DFT results

a-SiCN:H (39 at.% H, Si₃₆N₂₂C₂₈H₅₄), reaction Si-CH3 + H2 → Si-H + CH4 of one molecule with one Si-CH3 bond, at one 1.87 Å bond picked for a low transition state, with the attacked Si bonded to 2 N and 2 C, and the leaving C to 3 H and 1 Si at angles of 109°, 110° and 114° to the bond; PBE0-D3(BJ) on r²SCAN+rVV10 geometries (remark: the glass is a bond-switching model); calculated gamma-point energy gap of the simulation cell before exposure to the molecule: 5.39 eV; calculated zone-centre energy gap of the cell before the neighbouring molecule reacts: 5.42 eV; calculated supercell bandgap at the Γ point in the transition state: 5.33 eV; calculated Eg(Γ) of the product cell: 5.38 eV
amorphous SiBCN with 8% H (modelled as Si28B24N54C8H10), reaction B-N + NH3 → B-NH2 + H-N of one molecule with one B-N bond, at one 1.46 Å bond picked for a low transition state, with the attacked B bonded to 1 N and 2 C, and the leaving N to 1 B and 2 Si at angles of 98° and 130° to the bond; r²SCAN+rVV10 (remark: the glass is a bond-switching model; this glass's gap and easiest reactions may be those of defects; the attacked bond doesn't fully break); calculated supercell bandgap at the Γ point in the transition state: 2.12 eV; calculated Eg(Γ) of the product cell: 2.10 eV
glassy phosphosilicate network of composition Si₃₂P₄O₇₄ with 0.125 P atoms per Si, reaction P=O + HF → P(F)-OH of one molecule with one P=O bond, at one 1.46 Å bond picked for a low transition state, with the attacked P bonded to 4 O, and the double bond's O to 1 P; PBE0-D3(BJ) on r²SCAN+rVV10 geometries (remark: the glass is a bond-switching model); calculated gamma-point energy gap of the simulation cell before exposure to the molecule: 7.32 eV; calculated zone-centre energy gap of the cell before the neighbouring molecule reacts: 7.28 eV; calculated Eg(Γ) of the product cell: 7.34 eV
amorphous SiO2 of low density, reaction Si-O + H2O → Si-OH + H-O of one molecule with one Si-O bond, at one 1.61 Å bond picked as typical, with the attacked Si bonded to 4 O, and the leaving O to 2 Si at an angle of 146° to the bond; PBE0-D3(BJ) on r²SCAN+rVV10 geometries (remark: the glass is a bond-switching model); calculated gamma-point energy gap of the simulation cell before exposure to the molecule: 8.24 eV; calculated zone-centre energy gap of the cell before the neighbouring molecule reacts: 7.71 eV; calculated supercell bandgap at the Γ point in the transition state: 7.69 eV; calculated Eg(Γ) of the product cell: 8.19 eV